* Br2 I1 La1 (space group Cmcm, no. 63): DFT (PBEsol) bulk modulus K 16 GPa
* Ga5AsSb4 (space group I-4m2): DFT (PBEsol) bulk modulus K 54 GPa
* Zr6ScGa2O3 (space group C2/m): DFT (PBEsol) bulk modulus K 122 GPa
* Al2 Ru3 Ta1 (space group P4/mmm, no. 123): PET-MAD-S 1.6 (machine-learned potential) bulk modulus K 208 GPa
* Ir1 Ni1 Pt1 Ta1 (space group Pmmm, no. 47): MACE-MPA-0 (machine-learned potential) bulk modulus K 297 GPa
* ordered Ga₀.₄Al₀.₆Sb (space group Imm2, no. 44): PET-OMAD-S (machine-learned potential) bulk modulus K 48 GPa
* Cs2 O3 Sn2 (space group R3̄m, no. 166): DFT (PBEsol) bulk modulus K 25 GPa
* Pb3 Sn1 Te4 (space group C2/m, no. 12): DFT (PBEsol) bulk modulus K 45 GPa
* As1 I1 S1 (space group P2₁/m, no. 11): PBEsol+D3(BJ) (remark: doubtful: the cell is unstable against strain in DFT) bulk modulus K 27 GPa
* I6 Mg1 Rb1 Sb1 (space group P312, no. 149): PET-OMat-S (machine-learned potential) bulk modulus K 9 GPa
* Ge1 Te3 (space group P4/mmm, no. 123): DFT (PBEsol) bulk modulus K 56 GPa
* Sr2SiGeO6 (space group P21): MACE-MPA-0 (machine-learned potential) bulk modulus K 44 GPa